rhombohedral Ti2CN in R-3m, #166, +2% (0001) biaxial strain
functional: LDA
DOS near EF (about ±0.2 eV): 0.328 states/eV per atom
⟨vF⟩: 5.895 10⁵ m/s